formula  case  method  remark  average effective coordination number of Al  average bond length d_avg at the Al site [angstrom]  mean Al Bader charge [e]  closest Al···Al contact distance [angstrom]  nearest oxygen vacancy–aluminum distance [angstrom]  average change in bond vectors far from the dopants [angstrom]
freestanding ZrO2 membrane with (001) faces and 6 cation layers, derived from the monoclinic P21/c polymorph  2 Al_Zr and 1 V_O in a bare 2×1 cell of 54 Å², dopants in the first subsurface cation layer  r2SCAN+rVV10  not checked against measurements  4.8  1.845  2.50  3.28  2.57  0.04